Calculations on the dissociation of an isolated C4F10 molecule into CF3CFCF2CF3 and F⁻ upon capture of a free electron (parent molecule: decafluorobutane) with B2GP-PLYP-D3(BJ)//ωB97X-D3(BJ) (remark: not checked against measurements) yield a thermodynamic energy threshold E_thr at 0 K of 1.44 eV.

With r²SCAN-D4//ωB97X-D3(BJ), we obtain for the gas-phase dissociative electron attachment e⁻ + MoCl3(NMe2) → MoCl2(NMe2) + Cl⁻ (remark: not checked against measurements) a thermodynamic energy threshold E_thr at 0 K of 0.05 eV.

With r²SCAN-D4//ωB97X-D3(BJ), we obtain for the gas-phase dissociative electron attachment e⁻ + TiCl3(OEt) → TiCl2(OEt)⁻ + Cl (remark: not checked against measurements) a thermodynamic energy threshold E_thr at 0 K of 3.17 eV.

With PBE0-D3(BJ)//ωB97X-D3(BJ), we obtain for the gas-phase ion-pair formation e⁻ + Ir(CO)(N2) → Ir(CO)⁻ + N2⁺ + e⁻ (remark: not checked against measurements; includes a large, rough spin-orbit shift) a thermodynamic energy threshold E_thr at 0 K of 15.76 eV.

Calculations on the ionizing electron–Rh(NH2)3 collision in the gas phase that yields the Rh(NH2)2 cation, a neutral NH2 fragment and 2 free electrons with r²SCAN-D4//ωB97X-D3(BJ) (remark: not checked against measurements; a ground state's spin is unsure) yield a thermodynamic energy threshold E_thr at 0 K of 10.56 eV.

With CCSD(T)//ωB97X-D3(BJ), we obtain for the gas-phase dipolar dissociation e⁻ + Y(NH2) → Y⁺ + NH2⁻ + e⁻ (remark: not checked against measurements; a ground state's spin is unsure) a thermodynamic energy threshold E_thr at 0 K of 9.75 eV.

With ωB97M-V//ωB97X-D3(BJ), we obtain for electron-impact cracking of TiF2Cl2 gas to TiF2Cl⁺ + Cl + 2e⁻ (remark: not checked against measurements) a thermodynamic energy threshold E_thr at 0 K of 13.16 eV.

With PBE0-D3(BJ)//ωB97X-D3(BJ), we obtain for the gas-phase dissociative electron attachment e⁻ + MoF5(NHtBu) → MoF4(NHtBu)⁻ + F (remark: not checked against measurements) a thermodynamic energy threshold E_thr at 0 K of 0.78 eV.